Calculations on In2Ga4P2Sb3As in P1 with r2SCAN yield a mean separation ⟨d⟩ between antimony and its 4 closest neighbors of 2.683 Å. Calculations on Ga5AlSb6 in Cm with PBE yield a mean separation ⟨d⟩ between antimony and its 4 closest neighbors of 2.693 Å.